Calculated properties

| compound | space group | method | E_form [eV atom⁻¹] |
|---|---|---|---|
| CuZnScSe3 | Cm | DFT-r2SCAN | -1.0 |